DFT results

Sb2Al3As5 [I-4m2] (at 3 GPa) was studied in GAM, where its lowest optical phonon at the zone centre (negative if imaginary) equals -31.75 cm⁻¹.
Fe3Ge3Hf2Ru3Ti [Imm2] was studied in r2SCAN, where its volume equals 14 Å³ per atom.